Q: What does time-dependent LDA give for SrSi4O9 [P-6c2]?
A: The main EELS peak energy (TDDFT) is 27.3 eV.